Computed values

[r²SCAN+D3(BJ)] Ag1 Cl3 Co1 (Cmc2_1, No. 36): net magnetic moment = 0.60 μB per atom
[r2SCAN meta-GGA] Fe1 Ga1 Ru1 (P1, No. 1): net magnetic moment = 0.91 μB per atom
[GGA-PBEsol] Ga2 Mn1 O8 Sb1 (Cmmm, No. 65), pressurized to 5 GPa: net magnetic moment = 0.17 μB per atom
[GGA-PBEsol] Co2Pt3Ni2 (R3m): net magnetic moment = 0.84 μB per atom
[TM] In1 Pu2 Rh2 (P4/mbm, No. 127): net magnetic moment = 1.96 μB per atom
[HSE06 hybrid DFT] Co1 Ge1 Ir1 Mn1 (F-43m, No. 216): net magnetic moment = 1.29 μB per atom
[r2SCAN meta-GGA] Co2 Pd5 Sn1 (I4/mmm, No. 139): net magnetic moment = 0.60 μB per atom
[GGA-PBEsol] Fe2Si (diiron silicide) (P-3m1, No. 164), -1% equibiaxial strain in (0001): net magnetic moment = 0.66 μB per atom